Computed values

LDA predicts that Na2BiSbS3Te (Cm, monoclinic) (superlattice with 1/1 periodicity) has an enthalpy of formation of -0.68 eV/atom.
PBE+D3(BJ) predicts that Sn2SSe3 (P3m1, trigonal) has an enthalpy of formation of -0.40 eV/atom.
r²SCAN+rVV10 predicts that Nb2MoWS2Se6 (Pm, monoclinic) (superlattice with 2/2 periodicity) has an enthalpy of formation of -0.91 eV/atom.
PET-OMAD-S (machine-learned potential) predicts that ScAlB2N4 (P3m1, trigonal) (superlattice with 1/1 periodicity) has an enthalpy of formation of -0.93 eV/atom.
PET-OMat-S (machine-learned potential) predicts that AlW2 (Fmmm, orthorhombic) has an enthalpy of formation of 0.01 eV/atom.
PET-MAD-S 1.6 (machine-learned potential) gives LuSbN2F2 (P-4m2, tetragonal) an enthalpy of formation of -1.73 eV/atom.
PBEsol gives VTaC2 (R-3m, rhombohedral) (remark: doubtful: it includes the strain energy of another functional's geometry) an enthalpy of formation of -0.62 eV/atom.
PBEsol gives Cd3STe2 (Imm2, orthorhombic) an enthalpy of formation of -0.44 eV/atom.
MACE-MPA-0 (machine-learned potential) predicts that ScInB2O6 (R32, rhombohedral) (superlattice with 2/2 periodicity) has an enthalpy of formation of -2.70 eV/atom.
SCAN gives a 2D form of WS2 (tungsten disulfide) (remark: doubtful: it includes the strain energy of another functional's geometry) an enthalpy of formation of -0.84 eV/atom.
r²SCAN predicts that Ga4P2AsSb (I-4, tetragonal) (remark: doubtful: it includes the strain energy of another functional's geometry) has an enthalpy of formation of -0.40 eV/atom.
PET-OMat-S (machine-learned potential) predicts that MoWSi2C4 (P3m1, trigonal) (superlattice with 1/1 periodicity) has an enthalpy of formation of 0.27 eV/atom.